Ti-site-substituted CaTiO3 in the perovskite structure (1 Hf per 8 f.u.), unstressed; HSE06 on r2SCAN+rVV10 geometries (remark: not checked against measurements); E_form from 0.875 perovskite-type CaTiO3 and 0.125 perovskite-type CaHfO3: 32.4 meV per formula unit